DFT results

beta-As2Te3 (R-3m), no spin
functional: rev-vdW-DF2
formation energy per atom: -0.01 eV/atom
experiment: As2Te3 (C2/m): formation enthalpy -9 kcal/mol (298 K)

In2SiO5 (Pnnm)
functional: HSE06
formation energy per atom: -2.08 eV/atom

tetragonal CaCoN (P4_2/mmc, No. 131)
functional: r2SCAN
formation energy per atom: -0.71 eV/atom

AlB2-type BaGa2 (P6/mmm, No. 191)
functional: r2SCAN
formation energy per atom: -0.58 eV/atom

monoclinic Ga2O7Si2 (C2/c, No. 15)
functional: r2SCAN
formation energy per atom: -2.57 eV/atom

hexagonal AgCuN4Pa2 (P-6m2, No. 187)
functional: HSE06
formation energy per atom: -1.12 eV/atom

W15Te6Se10S14 (P-6)
functional: r2SCAN+rVV10
formation energy per atom: -0.63 eV/atom

Mg5Al6O14 (P-1)
functional: r2SCAN
formation energy per atom: -3.14 eV/atom

calcium ferrite-type NaO4ScTi
functional: r2SCAN
formation energy per atom: -3.24 eV/atom

monoclinic F5LuMg (P2_1/c, No. 14)
functional: PBE0
formation energy per atom: -3.95 eV/atom

NbP2 (Cmc21)
functional: r2SCAN
formation energy per atom: -0.71 eV/atom

monoclinic O7TiV2 (C2/c, No. 15)
functional: r2SCAN+U
formation energy per atom: -2.56 eV/atom

rhombohedral Cu2Li2LuTe4 (R-3m, No. 166)
functional: r2SCAN+D4
formation energy per atom: -0.84 eV/atom

triclinic CoCu8O24Ta6Zn (P1, No. 1)
functional: r2SCAN+U
formation energy per atom: -2.06 eV/atom

SrPb4Te5 (I4/mmm)
functional: r2SCAN+rVV10
formation energy per atom: -0.79 eV/atom

monoclinic S5Sb2Ti (C2/m, No. 12)
functional: r2SCAN+D4
formation energy per atom: -0.69 eV/atom

monoclinic F5Li11NiO10V3 (C2, No. 5)
functional: r2SCAN+U
formation energy per atom: -2.61 eV/atom

tetragonal Al4Fe2Si2Sr (P4/mmm, No. 123)
functional: r2SCAN
formation energy per atom: -0.23 eV/atom

tetragonal Mg2SnTe4 (I-4, No. 82)
functional: r2SCAN+rVV10
formation energy per atom: -0.63 eV/atom

monoclinic ScTe6Zr (Pm, No. 6)
functional: r2SCAN+D4
formation energy per atom: -0.82 eV/atom

tetragonal BBe30CuSe32 (P-42m, No. 111)
functional: HSE06
formation energy per atom: -0.89 eV/atom

cubic C4GaTi3 (Pm-3m, No. 221)
functional: r2SCAN
formation energy per atom: -0.31 eV/atom

LiNbWO6 (P1)
functional: r2SCANh
formation energy per atom: -2.50 eV/atom

orthorhombic AlGaSe3 (Pnma, No. 62)
functional: r2SCAN+rVV10
formation energy per atom: -0.84 eV/atom